Simulation summary

## MgSiAsP in I2₁2₁2₁, No. 24
HSE06 with spin–orbit coupling results
undoped Seebeck coefficient at 900 K in the density-of-states scattering model: -884 μV K⁻¹

## FeP₃ in P-1, No. 2
r2SCAN with spin–orbit coupling results
remark: The undoped crystal's own electrons and holes change the coefficient by 10 μV/K or more up to 10¹⁸ per cm³ at 600 K and up to 10¹⁹ at 900 K, and the second set's often at heavier doping and lower temperature too. Those values, of which some even have their sign reversed, hang on the gap, and on giving electrons and holes the same relaxation time. r2SCAN usually makes a gap too narrow
undoped Seebeck coefficient at 600 K in the density-of-states scattering model: -228 μV K⁻¹
undoped Seebeck coefficient at 900 K in the density-of-states scattering model: -151 μV K⁻¹

## Mg₂CaSbAs in P3m1, No. 156
HSE06 with spin–orbit coupling results
undoped Seebeck coefficient at 900 K in the density-of-states scattering model: 252 μV K⁻¹

## CuMgAs in P4/nmm, No. 129
HSE06 with spin–orbit coupling results
undoped Seebeck coefficient at 300 K in the density-of-states scattering model: 236 μV K⁻¹
undoped Seebeck coefficient at 600 K in the density-of-states scattering model: 95 μV K⁻¹
undoped Seebeck coefficient at 900 K in the density-of-states scattering model: 50 μV K⁻¹

## Cu₂SiSe₃ in Cc, No. 9
HSE06 with spin–orbit coupling results
undoped Seebeck coefficient at 900 K in the density-of-states scattering model: -744 μV K⁻¹

## HgZnSe2 in Pmn21
r2SCAN with spin–orbit coupling results
remark: The undoped crystal's own electrons and holes change the coefficient by 10 μV/K or more up to 10¹⁹ per cm³ at 600 K and up to 10¹⁹ at 900 K, and the second set's often at heavier doping and lower temperature too. Those values, of which some even have their sign reversed, hang on the gap, and on giving electrons and holes the same relaxation time. r2SCAN usually makes a gap too narrow. HSE06 gives these bands a gap of 0.82 eV
undoped Seebeck coefficient at 300 K in the density-of-states scattering model: -504 μV K⁻¹
undoped Seebeck coefficient at 600 K in the density-of-states scattering model: -233 μV K⁻¹
undoped Seebeck coefficient at 900 K in the density-of-states scattering model: -152 μV K⁻¹

## PbAgSm in P6₃mc, No. 186
HSE06 results
undoped Seebeck coefficient at 300 K in the density-of-states scattering model: 15 μV K⁻¹
undoped Seebeck coefficient at 600 K in the density-of-states scattering model: 40 μV K⁻¹
undoped Seebeck coefficient at 900 K in the density-of-states scattering model: 47 μV K⁻¹

## ScBi₃S₆ in P2₁/m, No. 11
HSE06 with spin–orbit coupling results
undoped Seebeck coefficient at 600 K in the density-of-states scattering model: -479 μV K⁻¹
undoped Seebeck coefficient at 900 K in the density-of-states scattering model: -324 μV K⁻¹

## NdLiGe in P-62m, No. 189
r2SCAN with spin–orbit coupling results
remark: The undoped crystal's own electrons and holes change the coefficient by 10 μV/K or more up to 10²⁰ per cm³ at 300 K, up to 10²⁰ at 600 K and up to 10²¹ at 900 K, and the second set's often at heavier doping and lower temperature too. Those values, of which some even have their sign reversed, hang on the overlap, and on giving electrons and holes the same relaxation time. r2SCAN can close a real gap. In the DFT code and without spin-orbit coupling, HSE06 gives these bands no gap
undoped Seebeck coefficient at 300 K in the density-of-states scattering model: -62 μV K⁻¹
undoped Seebeck coefficient at 600 K in the density-of-states scattering model: -53 μV K⁻¹
undoped Seebeck coefficient at 900 K in the density-of-states scattering model: -44 μV K⁻¹

## AgHg2InS4 in I-42m
HSE06 with spin–orbit coupling results
undoped Seebeck coefficient at 600 K in the density-of-states scattering model: -743 μV K⁻¹
undoped Seebeck coefficient at 900 K in the density-of-states scattering model: -483 μV K⁻¹

## Ag₂GeSiTe₄ in Fmm2, No. 42
HSE06 with spin–orbit coupling results
undoped Seebeck coefficient at 300 K in the density-of-states scattering model: -481 μV K⁻¹
undoped Seebeck coefficient at 600 K in the density-of-states scattering model: -291 μV K⁻¹
undoped Seebeck coefficient at 900 K in the density-of-states scattering model: -224 μV K⁻¹

## Cd₂P₃Cl in C2/c, No. 15
r2SCAN with spin–orbit coupling results
undoped Seebeck coefficient at 900 K in the density-of-states scattering model: -595 μV K⁻¹

## Ba₂Ge in Pnma, No. 62
HSE06 with spin–orbit coupling results
undoped Seebeck coefficient at 300 K in the density-of-states scattering model: -291 μV K⁻¹
undoped Seebeck coefficient at 600 K in the density-of-states scattering model: -146 μV K⁻¹
undoped Seebeck coefficient at 900 K in the density-of-states scattering model: -126 μV K⁻¹

## SnAu₂CaSe₄ in I222, No. 23
HSE06 with spin–orbit coupling results
undoped Seebeck coefficient at 900 K in the density-of-states scattering model: -314 μV K⁻¹

## ZnO in P63mc
r2SCAN with spin–orbit coupling results
remark: The undoped crystal's own electrons and holes change the coefficient by 10 μV/K or more up to 10¹⁸ per cm³ at 900 K, and the second set's often at heavier doping and lower temperature too. Those values hang on the gap, and on giving electrons and holes the same relaxation time. r2SCAN usually makes a gap too narrow. HSE06 gives these bands a gap of 2.43 eV
undoped Seebeck coefficient at 600 K in the density-of-states scattering model: -931 μV K⁻¹
undoped Seebeck coefficient at 900 K in the density-of-states scattering model: -608 μV K⁻¹

## Ba₃Si₂P₄ in C2/c, No. 15
HSE06 with spin–orbit coupling results
undoped Seebeck coefficient at 600 K in the density-of-states scattering model: -985 μV K⁻¹
undoped Seebeck coefficient at 900 K in the density-of-states scattering model: -668 μV K⁻¹

## Ga₂CaP₂ in P6₃/mmc, No. 194
r2SCAN with spin–orbit coupling results
remark: The undoped crystal's own electrons and holes change the coefficient by 10 μV/K or more up to 10¹⁸ per cm³ at 600 K and up to 10¹⁹ at 900 K, and the second set's often at heavier doping and lower temperature too. Those values hang on the gap, and on giving electrons and holes the same relaxation time. r2SCAN usually makes a gap too narrow. HSE06 gives these bands a gap of 0.76 eV
undoped Seebeck coefficient at 300 K in the density-of-states scattering model: 730 μV K⁻¹
undoped Seebeck coefficient at 600 K in the density-of-states scattering model: 373 μV K⁻¹
undoped Seebeck coefficient at 900 K in the density-of-states scattering model: 253 μV K⁻¹

## Rb5InPb8 in R-3m
HSE06 with spin–orbit coupling results
undoped Seebeck coefficient at 300 K in the density-of-states scattering model: -527 μV K⁻¹
undoped Seebeck coefficient at 600 K in the density-of-states scattering model: -174 μV K⁻¹
undoped Seebeck coefficient at 900 K in the density-of-states scattering model: -57 μV K⁻¹

## AlTe in P6₃/mmc, No. 194
r2SCAN with spin–orbit coupling results
remark: The undoped crystal's own electrons and holes change the coefficient by 10 μV/K or more up to 10¹⁸ per cm³ at 900 K, and the second set's often at heavier doping and lower temperature too. Those values hang on the gap, and on giving electrons and holes the same relaxation time. r2SCAN usually makes a gap too narrow. HSE06 gives these bands a gap of 1.38 eV
undoped Seebeck coefficient at 600 K in the density-of-states scattering model: 542 μV K⁻¹
undoped Seebeck coefficient at 900 K in the density-of-states scattering model: 371 μV K⁻¹

## SnPbTe₂ in R-3m, No. 166
HSE06 with spin–orbit coupling results
undoped Seebeck coefficient at 300 K in the density-of-states scattering model: 1 μV K⁻¹
undoped Seebeck coefficient at 600 K in the density-of-states scattering model: -8 μV K⁻¹
undoped Seebeck coefficient at 900 K in the density-of-states scattering model: -13 μV K⁻¹

## MgAgAs-type SnAuEr
HSE06 results
undoped Seebeck coefficient at 300 K in the density-of-states scattering model: 72 μV K⁻¹
undoped Seebeck coefficient at 600 K in the density-of-states scattering model: 37 μV K⁻¹
undoped Seebeck coefficient at 900 K in the density-of-states scattering model: 26 μV K⁻¹

## ZnCu₂SiTe₂Se₂ in Fmm2, No. 42
r2SCAN with spin–orbit coupling results
remark: The undoped crystal's own electrons and holes change the coefficient by 10 μV/K or more up to 10¹⁹ per cm³ at 600 K and up to 10¹⁹ at 900 K, and the second set's often at heavier doping and lower temperature too. Those values, of which some even have their sign reversed, hang on the gap, and on giving electrons and holes the same relaxation time. r2SCAN usually makes a gap too narrow. HSE06 gives these bands a gap of 0.85 eV
undoped Seebeck coefficient at 300 K in the density-of-states scattering model: -337 μV K⁻¹
undoped Seebeck coefficient at 600 K in the density-of-states scattering model: -251 μV K⁻¹
undoped Seebeck coefficient at 900 K in the density-of-states scattering model: -199 μV K⁻¹

## Cu2ZrTeSeS in C2/m
HSE06 with spin–orbit coupling results
undoped Seebeck coefficient at 600 K in the density-of-states scattering model: 495 μV K⁻¹
undoped Seebeck coefficient at 900 K in the density-of-states scattering model: 364 μV K⁻¹

## Ag₂SiTe₂Se in Cmc2₁, No. 36
HSE06 with spin–orbit coupling results
undoped Seebeck coefficient at 600 K in the density-of-states scattering model: -865 μV K⁻¹
undoped Seebeck coefficient at 900 K in the density-of-states scattering model: -574 μV K⁻¹

## BaTe in Pm-3m, No. 221
r2SCAN with spin–orbit coupling results
remark: The undoped crystal's own electrons and holes change the coefficient by 10 μV/K or more up to 10¹⁸ per cm³ at 900 K, and the second set's often at heavier doping and lower temperature too. Those values hang on the gap, and on giving electrons and holes the same relaxation time. r2SCAN usually makes a gap too narrow. HSE06 gives these bands a gap of 1.42 eV
undoped Seebeck coefficient at 600 K in the density-of-states scattering model: -220 μV K⁻¹
undoped Seebeck coefficient at 900 K in the density-of-states scattering model: -227 μV K⁻¹

## RhInO₃ perovskite
r2SCAN with spin–orbit coupling results
remark: The undoped crystal's own electrons and holes change the coefficient by 10 μV/K or more up to 10¹⁹ per cm³ at 900 K, and the second set's often at heavier doping and lower temperature too. Those values, of which some even have their sign reversed, hang on the gap, and on giving electrons and holes the same relaxation time. r2SCAN usually makes a gap too narrow. HSE06 gives these bands a gap of 2.17 eV
undoped Seebeck coefficient at 600 K in the density-of-states scattering model: -728 μV K⁻¹
undoped Seebeck coefficient at 900 K in the density-of-states scattering model: -471 μV K⁻¹

## BaAs₃ in C2/m, No. 12
r2SCAN with spin–orbit coupling results
remark: The undoped crystal's own electrons and holes change the coefficient by 10 μV/K or more up to 10²⁰ per cm³ at 300 K, up to 10²⁰ at 600 K and up to 10²⁰ at 900 K, and the second set's often at heavier doping and lower temperature too. Those values, of which some even have their sign reversed, hang on the overlap, and on giving electrons and holes the same relaxation time. r2SCAN can close a real gap
undoped Seebeck coefficient at 300 K in the density-of-states scattering model: 5 μV K⁻¹
undoped Seebeck coefficient at 600 K in the density-of-states scattering model: 12 μV K⁻¹
undoped Seebeck coefficient at 900 K in the density-of-states scattering model: 21 μV K⁻¹

## Sc₇CoBr₁₂ in R-3, No. 148
HSE06 with spin–orbit coupling results
remark: The electrons are so heavy that they may hop rather than move in bands, which the calculation assumes
undoped Seebeck coefficient at 300 K in the density-of-states scattering model: 636 μV K⁻¹
undoped Seebeck coefficient at 600 K in the density-of-states scattering model: 363 μV K⁻¹
undoped Seebeck coefficient at 900 K in the density-of-states scattering model: 278 μV K⁻¹

## LaMgSn2 in I-42m
r2SCAN with spin–orbit coupling results
remark: The undoped crystal's own electrons and holes change the coefficient by 10 μV/K or more up to 10²¹ per cm³ at 300 K, up to 10²¹ at 600 K and up to 10²¹ at 900 K, and the second set's often at heavier doping and lower temperature too. Those values hang on the overlap, and on giving electrons and holes the same relaxation time. r2SCAN can close a real gap. HSE06 gives these bands no gap
undoped Seebeck coefficient at 300 K in the density-of-states scattering model: 10 μV K⁻¹
undoped Seebeck coefficient at 600 K in the density-of-states scattering model: 18 μV K⁻¹
undoped Seebeck coefficient at 900 K in the density-of-states scattering model: 22 μV K⁻¹

## Ag2SnSe3 in Imm2
r2SCAN with spin–orbit coupling results
remark: The undoped crystal's own electrons and holes change the coefficient by 10 μV/K or more up to 10²⁰ per cm³ at 300 K, up to 10²⁰ at 600 K and up to 10²⁰ at 900 K, and the second set's often at heavier doping and lower temperature too. Those values, of which some even have their sign reversed, hang on the overlap, and on giving electrons and holes the same relaxation time. r2SCAN can close a real gap
undoped Seebeck coefficient at 300 K in the density-of-states scattering model: -73 μV K⁻¹
undoped Seebeck coefficient at 600 K in the density-of-states scattering model: -43 μV K⁻¹
undoped Seebeck coefficient at 900 K in the density-of-states scattering model: -35 μV K⁻¹

## inverse perovskite InSc₃C
HSE06 with spin–orbit coupling results
undoped Seebeck coefficient at 300 K in the density-of-states scattering model: 27 μV K⁻¹
undoped Seebeck coefficient at 600 K in the density-of-states scattering model: 28 μV K⁻¹
undoped Seebeck coefficient at 900 K in the density-of-states scattering model: 22 μV K⁻¹

## VAgF₆ in P4₂/mcm, No. 132
r2SCAN with spin–orbit coupling results
remark: The undoped crystal's own electrons and holes change the coefficient by 10 μV/K or more up to 10¹⁹ per cm³ at 900 K, and the second set's often at heavier doping and lower temperature too. Those values hang on the gap, and on giving electrons and holes the same relaxation time. r2SCAN usually makes a gap too narrow. HSE06 gives these bands a gap of 2.40 eV; The holes are so heavy that they may hop rather than move in bands, which the calculation assumes
undoped Seebeck coefficient at 600 K in the density-of-states scattering model: 978 μV K⁻¹
undoped Seebeck coefficient at 900 K in the density-of-states scattering model: 648 μV K⁻¹